Simulation summary

| crystal | symmetry | case | theory | remark | energy of the A-step island relative to the B-step island [meV] | island energy difference ΔE (A-type minus B-type steps) normalized by the perimeter in atomic spacings [meV] |
|---|---|---|---|---|---|---|
| Rh | Fm-3m | triangular 6-atom Rh islands on the (111) surface, unreconstructed, one layer high on the crystal's own sites, 6×6 cell, one bounded by A steps (square microfacets) and one by B steps (triangular microfacets) | PBEsol | not checked against measurements; includes the corners and the periodic images | 257 | 24.7 |